First-principles data

PBEsol gives the (1 1 0) orthorhombic Cr3C2 surface (Cmcm) (8.0 Å thick) an average DOS within approximately ±0.2 eV of the Fermi level of 0.964 states/eV per atom. PET-OMat-S (machine-learned potential) predicts that orthorhombic Al3NiPt2TiHf2 (Amm2) has a G_H of 67.17 GPa, an E_VRH of 175.3 GPa, a largest normal-mode wavenumber at the simulation cell's Brillouin-zone center of 314.4 cm⁻¹, a Poisson's ratio (Voigt–Reuss–Hill average) of 0.305, a longitudinal acoustic velocity (polycrystalline average) of 4.783 km/s and an isotropic aggregate V_S of 2.534 km/s. SOGGA predicts that Zn(Sr)× in tetragonal GaInZn2Sr (I4mm) (25-atom simulation cell, with respect to the elemental phases) (remark: doubtful: it includes the strain energy of another functional's geometry) has an E_form of 3.04 eV. HSE12s gives a (101) film of Ti3RuZn2 (about 9 Å thick ({310} on the underlying cubic axes), with Zr for the outermost Ti) (remark: doubtful) a largest atomic spin magnetic moment of 1.289 Bohr magnetons. MS1 gives a 2D form of trigonal TiHf2Se6 (P-31m) (4L) a VBM depth below vacuum of 5.53 eV. HISS predicts that V(Zn)× in monoclinic Zn2Pt7Ca3 (C2/m) (cell size N_atoms = 36) has an average DOS within approximately ±0.4 eV of the Fermi level of 0.375 states/eV per atom. r²SCAN+rVV10 gives orthorhombic MnCa3N3 (Cmcm) a largest atomic spin magnetic moment of 1.656 Bohr magnetons. PBEsol predicts that monoclinic Al3ScHf (C2) has an average DOS within approximately ±0.4 eV of the Fermi level of 0.664 states/eV per atom. r²SCAN+SOC predicts that tetragonal Ir2RuW3 (P4/mmm) has a calculated bandgap energy of 0.00 eV. HISS predicts that the (1 1 0) monoclinic Zr6N5 surface (C2/m) (4.6 Å thick) has a work function of 3.38 eV. r²SCAN+D3(BJ)-ATM predicts that hexagonal TaAs (P6_3/mmc) has a volume of 17.1 Å³ per atom. PBEsol gives Cu substituting for Au (site 1 of 2) in BaLaAu4 (I-4m2) (1 in 20) an average DOS within approximately ±0.4 eV of the Fermi level of 0.523 states/eV per atom.